Calculated properties

- OH-terminated amorphous InGaZnO4 (6.9 OH nm⁻²), surface In atom (bonded to 4 O, and to C of the adsorbate; 1.4 Å below the adsorbate-free surface's top heavy atom) beside reacted CO (turned into CHO2 (with OH from the slab, on In and Zn)), coverage 0.86 per nm²: r²SCAN ΔSCF on r²SCAN+rVV10 geometries (remark: its lab check passed, but had no case like this; one small patch, and a learned potential made the glass; the surface is metastable, as it has a lower form; other products may be lower) ΔE_B(In 3d5/2) relative to the substrate line 0.64 eV, ΔBE_initial(In 3d5/2) vs. substrate peak 0.48 eV, core-hole screening contribution to the In 3d5/2 BE shift relative to the substrate signal 0.16 eV
- bixbyite-phase In2O3 (111) surface after fluorination (3.4 × 10¹⁴ bridging F atoms/cm²), surface In atom (bonded to 5 O; 1.5 Å below the surface's top heavy atom; one of 6 alike): HSE06 ΔSCF on r²SCAN+rVV10 geometries (remark: its lab check passed, but had no case like this) ΔE_B(In 3d5/2) relative to the substrate line 0.50 eV